Computed values

formula; space group; case; theory; remark; result
SnCdGe2N4; Cm; -; r2SCAN; doubtful; reciprocal of the direction-averaged inverse hole effective mass 0.877 mₑ
AlBNP; P-6m2, hexagonal; using the GaBNP cell parameters; optB86b-vdW; -; reciprocal of the direction-averaged inverse hole effective mass 0.246 mₑ
MgZnO2; Cm; -3% biaxial strain in the (001) plane; PBEsol; doubtful; reciprocal of the direction-averaged inverse hole effective mass 0.876 mₑ
palmierite-type O8P2Sr3; -; +2% strain applied along the [11-20] axis; WC; -; "reciprocal of the direction-averaged inverse hole effective mass 1.883 mₑ; E(ε) − E(0) 2.022 meV/atom; σ (uniaxial, tension positive) 2.542 GPa"
ordered In0.5Al1.5O3; R3, rhombohedral; +1.6% biaxial strain parallel to (0001); PBEsol; doubtful; reciprocal of the direction-averaged inverse hole effective mass 2.788 mₑ
Cu2InO4Sc; C2/m, monoclinic; (010) biaxial strain, ε∥ = +3%, ε⊥ = 0; PBEsol+U; doubtful; reciprocal of the direction-averaged inverse hole effective mass 3.637 mₑ
Cd2TiSnO6; R3; -1% biaxial strain in the (0001) plane; r2SCAN; -; "reciprocal of the direction-averaged inverse hole effective mass 1.268 mₑ; E(ε) − E(0) 2.594 meV/atom; average in-plane normal stress (+ tensile, − compressive) -3.207 GPa"
ordered WSe0.25S1.75; Cm, monoclinic; -2.4% biaxial strain parallel to (100); PBE+D3(BJ); -; "reciprocal of the direction-averaged inverse hole effective mass 0.779 mₑ; E(ε) − E(0) 20.16 meV/atom; average in-plane normal stress (+ tensile, − compressive) -7.723 GPa"
Mg2O3Zn; P-3m1, trigonal; +2.4% biaxial strain parallel to (0001); r2SCAN; doubtful; reciprocal of the direction-averaged inverse hole effective mass 1.152 mₑ
Rb4HgP2; R-3m; -; PBEsol; -; "reciprocal of the direction-averaged inverse hole effective mass 1.779 mₑ; G_Hill 7.67 GPa; E_Hill 19.85 GPa; elastic stiffness constant C11 27.65 GPa; elastic stiffness constant C12 10.23 GPa"
HfO8SiZr2; Pmm2, orthorhombic; using the HfZr2TiO8 cell parameters; mBJ; -; reciprocal of the direction-averaged inverse hole effective mass 2.696 mₑ
ordered GeS0.25Se0.25Te0.5; Pm, monoclinic; +1.12% [100]/[010] shear strain; LDA; doubtful: the gap is so narrow that the bands may be inverted; reciprocal of the direction-averaged inverse hole effective mass 0.190 mₑ
SeSn; -; 2D sheet, under an in-plane biaxial strain of -2%; revPBE; doubtful: the cell's symmetry or starting geometry may have kept it from a lower structure; "reciprocal of the direction-averaged inverse hole effective mass 0.105 mₑ; E(ε) − E(0) 9.389 meV/atom; avg. in-plane σ2D (tension > 0) -0.441 N/m"
ordered CuIn0.5Ga0.5O2; P-3m1, trigonal; under an applied pressure of 9 GPa; PW91; doubtful; reciprocal of the direction-averaged inverse hole effective mass 2.961 mₑ
Ge7Si5; R3; -; LDA; doubtful: the gap is so narrow that the bands may be inverted; reciprocal of the direction-averaged inverse hole effective mass 0.136 mₑ
CdMgO3Zn; P2_1, monoclinic; +3% biaxial strain parallel to (001); vdW-DF-C09; doubtful; reciprocal of the direction-averaged inverse hole effective mass 1.512 mₑ
Al2O6TiY; I-42m, tetragonal; -; PBEsol+U; -; "reciprocal of the direction-averaged inverse hole effective mass 1.938 mₑ; maximum atom-resolved spin moment 0.928 Bohr magnetons"
ordered CdAl1.5Ga0.5S4; C2, monoclinic; +4.5% biaxial strain parallel to (010); r2SCAN; doubtful; reciprocal of the direction-averaged inverse hole effective mass 0.900 mₑ
α-Cl9Cs3Sb2; P321, trigonal; -2.25% biaxial strain parallel to (11-20); BLYP; -; reciprocal of the direction-averaged inverse hole effective mass 0.948 mₑ
As2Cu3I2Ta; Cmm2, orthorhombic; +0.75% biaxial strain parallel to (010); PBEsol; -; "reciprocal of the direction-averaged inverse hole effective mass 0.419 mₑ; E(ε) − E(0) 0.577 meV/atom; average in-plane normal stress (+ tensile, − compressive) 0.568 GPa"
ordered CaMg0.5Cd0.5NI; Cmm2, orthorhombic; -; MS2; doubtful; reciprocal of the direction-averaged inverse hole effective mass 2.177 mₑ
tetragonal PbTiO3; P4mm; -; PBEsol; -; reciprocal of the direction-averaged inverse hole effective mass 0.479 mₑ
GeSi3O8; C2; -1.2% biaxial strain in the (001) plane; SCAN; -; reciprocal of the direction-averaged inverse hole effective mass 2.444 mₑ
BaSrF4; P4/mmm; -; PBE; doubtful; reciprocal of the direction-averaged inverse hole effective mass 2.789 mₑ